Computed values

Q: What does rev-vdW-DF2//r2SCAN+rVV10 give for the etch step *RuO3 + *Cl → RuO3Cl(g) (the Ru is an adatom, and takes Cl from the terrace) on Ru(0001) at a terrace loading of 6.0 Cl/nm² (in-plane supercell area: 1.01 nm2) (remark: not checked against measurements; the product is barely a minimum)?
A: The ΔE_rxn (to adsorbed products) is 0.84 eV.

Q: What does r²SCAN give for Pca21-phase Hf0.5Zr0.5O2 doped with 3.12% Gd and 3.12% Ga (cation-site basis) and containing 1.56% compensating O vacancies (O-site basis) (stress-free, single Hf15Zr15GdGaO63 special quasirandom structure, collective polarization reversal through the nonpolar tetragonal intermediate) (remark: the same calculation in r2SCAN+rVV10 missed its lab check; real films switch at far lower fields)?
A: The Ec (intrinsic, max. path slope, forward) is 10.4 MV/cm and the intrinsic Ec from the steepest slope of the path (backward) is 5.5 MV/cm.

Task: estimate the r²SCAN result for a Zn atom (bonded to 4 O; 3.18 Å from the defect) at interstitial H (charge -1; as H on metal; nearest metals Zn at 1.6 Å, Zn at 1.8 Å, In at 2.7 Å, Zn at 3.2 Å and Zn at 3.6 Å) in amorphous InGaZnO4 (cooled at 270 K/ps) (remark: not checked against measurements; a learned potential made the glass; the structure isn't a minimum in HSE06; usually not the lowest form at this charge; without the cell's charged background, about 0.2 eV higher per unit of positive charge; with the core hole its sign may differ).
Answer: Zn 1s XPS binding energy shift (initial-state approximation) referenced to the mean of all Zn sites in the defect-free film 0.25 eV and initial-state Zn 1s core-level shift (CLS) from the same atom's binding energy in the pristine structure -0.02 eV

Q: What does HSE give for boron substituting for silicon paired with an interstitial copper atom (B_Si–Cu_i) in alpha-quartz silica (charge +1, spin 1/2, about C1 symmetry, nucleus: O with 2 Si at 1.68 to 1.69 Å and 1 Cu at 1.93 Å, 1.93 Å from the atom with the most spin)?
A: The Np↑ − Np↓ in the atom's PAW sphere is 0.024 electrons.